First-principles data

Formula  Symmetry  System  Functional  Result
C$_4$Si$_2$Ta$_3$Ti$_3$  #164  neutral C monovacancy (VC) (site 2 of 2), supercell of 48 atoms  PBEsol  density of states N(E) averaged over approximately E$_F$ ± 0.4 eV 0.368 states/eV per atom
GeNi$_6$Pt  #187  neutral N at an interstitial site ($\mathrm{N_{i}}$), supercell of 24 atoms  HISS  density of states N(E) averaged over approximately E$_F$ ± 0.4 eV 0.238 states/eV per atom; spin polarization near the Fermi level -7.67 %; net magnetic moment of the simulation cell (spin only) 11.33 Bohr magnetons; largest on-site spin moment 0.947 Bohr magnetons
Ge$_3$Ni$_2$Zr$_2$  #63  -  r2SCAN  density of states N(E) averaged over approximately E$_F$ ± 0.4 eV 0.446 states/eV per atom
Sr2Pt4NiSi3  P-4m2  -  LDA  density of states N(E) averaged over approximately E$_F$ ± 0.4 eV 0.682 states/eV per atom